{"formula": "NiHPO4·3H2O", "sg": "#1", "xc": "r2SCAN+U+rVV10", "remark": "the magnetic order is undecided", "maximum on-site magnetic moment [μ_B]": 1.74, "saturation magnetic polarisation Js [T]": 0.18, "ferromagnetic stabilization energy relative to the lowest competing magnetic order [meV per magnetic atom]": 0.0}
{"formula": "Sr4Fe2Ga2O11", "sg": "#69", "xc": "r2SCAN+U", "remark": "the magnetic order is undecided", "maximum on-site magnetic moment [μ_B]": 3.54, "saturation magnetic polarisation Js [T]": 0.40, "spin polarization ratio at the Fermi energy (absolute value) [%]": 84, "ferromagnetic stabilization energy relative to the lowest competing magnetic order [meV per magnetic atom]": 1.4}
{"formula": "CaLaAs", "sg": "#129", "xc": "r2SCAN+rVV10", "maximum on-site magnetic moment [μ_B]": 0.29, "saturation magnetic polarisation Js [T]": 0.00, "spin polarization ratio at the Fermi energy (absolute value) [%]": 0.0, "ferromagnetic stabilization energy relative to the lowest competing magnetic order [meV per magnetic atom]": -11}
{"formula": "Co2(AsO4)F", "sg": "#141", "xc": "r2SCAN+U", "maximum on-site magnetic moment [μ_B]": 2.62, "saturation magnetic polarisation Js [T]": 0.00, "ferromagnetic stabilization energy relative to the lowest competing magnetic order [meV per magnetic atom]": -11}
{"formula": "ThAgSi", "sg": "#187", "xc": "r2SCAN meta-GGA", "remark": "the magnetic order is undecided", "maximum on-site magnetic moment [μ_B]": 0.11, "saturation magnetic polarisation Js [T]": 0.06, "spin polarization ratio at the Fermi energy (absolute value) [%]": 27, "ferromagnetic stabilization energy relative to the lowest competing magnetic order [meV per magnetic atom]": 3}
{"formula": "K2Mn2S3", "sg": "#11", "xc": "DFT (PBE)", "maximum on-site magnetic moment [μ_B]": 3.46, "saturation magnetic polarisation Js [T]": 0.00, "ferromagnetic stabilization energy relative to the lowest competing magnetic order [meV per magnetic atom]": -542}
{"formula": "Ni6P", "sg": "Cmcm", "xc": "DFT (PBE)", "maximum on-site magnetic moment [μ_B]": 0.32, "saturation magnetic polarisation Js [T]": 0.00, "spin polarization ratio at the Fermi energy (absolute value) [%]": 0.0, "ferromagnetic stabilization energy relative to the lowest competing magnetic order [meV per magnetic atom]": -1}
{"formula": "Co2CrTaO6", "sg": "R3", "xc": "r2SCAN+U", "maximum on-site magnetic moment [μ_B]": 2.58, "saturation magnetic polarisation Js [T]": 0.33, "ferromagnetic stabilization energy relative to the lowest competing magnetic order [meV per magnetic atom]": -46}